Al3Ni [Pnma], Al excess of 0.2 at.% / PBEsol + transition-state theory with r²SCAN vibrations (remark: the same calculation in r2SCAN missed its lab check on diffusion in compounds; leaves out a mechanism that could be faster; a lower path may exist) / Arrhenius activation energy at 300 °C of the net-transport (not tracer) diffusivity of whole formula units (along c) 2.61 eV / log10 of the net-transport (not tracer) diffusivity of whole formula units in cm²/s at 100 °C (along c) -36.9 / log10 of the net-transport (not tracer) diffusivity of whole formula units in cm²/s at 300 °C (along c) -24.5 / log10 of the net-transport (not tracer) diffusivity of whole formula units in cm²/s at 400 °C (along c) -21.1
a-Al2O3 on a-SiO2, Si atom (bonded to 3 O at 1.62 to 1.64 Å; 1.5 Å from the defect's centre; 5.5 Å into the amorphous SiO2 from the interface) at an O vacancy (charge 0; 5.9 Å into the amorphous SiO2 from the interface) in a stack / PBEsol ΔSCF on HSE06 geometries (remark: atoms' shifts narrowly missed their lab check; one small model of the interface; the frozen core made Si's shifts 12% too large in test molecules) / core-level Si 2p binding-energy shift (relative to the mean line inside the amorphous SiO2 without the defect) -0.66 eV / initial-state part of the Si 2p shift (relative to the mean line inside the amorphous SiO2 without the defect) 0.10 eV / final-state (screening) part of the Si 2p shift (relative to the mean line inside the amorphous SiO2 without the defect) -0.76 eV
W(CO)6 adsorbed on bare monoclinic ZrO2(-111), coverage 0.75 per nm², intact / r²SCAN+rVV10 (remark: not checked against measurements) / adsorption energy (negative if bound) -1.47 eV
As on Se's site in free-standing monolayer 2H-MoSe2 / hybrid DFT (HSE06) (remark: a lower bound, as the guest's own compounds aren't counted; not checked against measurements) / formation energy when neutral (Mo-rich, with As from solid As) 0.66 eV / formation energy when neutral (Se-rich, with As from solid As) 1.81 eV
β-Si3N4 [P63/m], Ti on Si's site next to interstitial H, charge -1, Cs symmetry, local vibrational mode: the 7th highest of 8, mostly of atoms other than the defect's H, in a phonon gap / DFT (r2SCAN) / share of the mode's kinetic energy (on a Si 1.78 Å from the defect's H, the lower in share of 2 such) 0.04 / share of the mode's kinetic energy (on a Ti 1.73 Å from the defect's H) 0.03
loss of one H atom from adsorbed CH3N(C)CH2CH2N(CH3)CH3 to the Al/Ni-terminated NiAl(110) surface, leaving CH3N(C)CH2CH2N(CH2)CH3* and H* / optB88-vdW//rev-vdW-DF2 (remark: not checked against measurements) / reaction energy (each species adsorbed separately) 0.65 eV
gas-phase reaction Si(NCO)4 + NH3 → Si(NCO)3(NH2) + HNCO / CCSD(T)//PBE0-D3(BJ) (remark: not checked against measurements; the barrier from the reactants' complex may be much higher) / activation enthalpy at 298 K (one step, from separated reactants) 96.8 kJ/mol
gas-phase reaction CrF4 → CrF3 + F / ωB97M-V//PBE0-D3(BJ) / bond dissociation enthalpy at 298 K 360.6 kJ/mol / Gibbs energy of reaction at 298 K and 1 bar 316 kJ/mol / Gibbs energy of reaction at 500 K and 1 bar 287 kJ/mol / Gibbs energy of reaction at 700 K and 1 bar 257 kJ/mol
bare monoclinic HfO2(001), surface Hf atom (bonded to 6 O, and to F of the adsorbate; 1.1 Å below the adsorbate-free surface's top heavy atom) beside reacted WF6 (split into F5OW (with O from the slab, on Hf) and F (on Hf)), coverage 0.95 per nm² / r²SCAN+rVV10 (remark: the surface is metastable, as it has a lower form; other products may be lower) / shortest bond length Hf-O 1.99 Å / longest bond length Hf-O 2.53 Å / bond length Hf-F (to the adsorbate) 2.61 Å
gas-phase ion-pair formation e⁻ + Sn(SiMe3)Cl3 → Sn(SiMe3)Cl2⁺ + Cl⁻ + e⁻ / r²SCAN-D4//ωB97X-D3(BJ) (remark: not checked against measurements) / thermochemical threshold energy at 0 K 7.12 eV
the gas-phase dissociative ionization e⁻ + HfCp(NH2)2 → HfCp(NH2)⁺ + NH2 + 2 e⁻ / PBE0-D3(BJ)//ωB97X-D3(BJ) (remark: not checked against measurements) / thermochemical threshold energy at 0 K 10.23 eV
CH3-functionalized a-SiO2 with 4.1 Si-CH3 sites per nm², O atom (in C5H10O2; bonded to H and C) of reacted tBuCOOH (turned into C6H13O2 (with CH3 from the slab, on Si)), surface coverage 0.69 nm⁻² / r²SCAN ΔSCF on r²SCAN+rVV10 geometries (remark: not checked against measurements; one small patch, and a learned potential made the glass; other products may be lower) / core-level O 1s binding-energy shift (relative to O bonded to H and C in gaseous tBuCOOH) -1.99 eV / initial-state part of the O 1s shift (relative to O bonded to H and C in gaseous tBuCOOH) -1.01 eV / final-state (screening) part of the O 1s shift (relative to O bonded to H and C in gaseous tBuCOOH) -0.98 eV